According to r2SCAN meta-GGA, CuCOBF4(01-15) surface [R3m, #160] has a γ_surf of 0.1 J/m^2.

According to r2SCAN+rVV10, CsK2Ag3P2 [R-3m] has a formation enthalpy of -0.4 eV per atom.

According to r2SCAN meta-GGA, the (01-12) surface of Rh2H3 [R-3c] has a γ_surf of 0.9 J/m^2.

According to a model fitted to full electron-phonon transport (PBEsol, on bands fitted to HSE06's), AlZnHgCuS4 [I-4, #82] (carriers: electrons) has a peak directionally averaged thermoelectric power factor for electrons, predicted by a model fit to full matrix elements of 4.7 μW/(cm K²).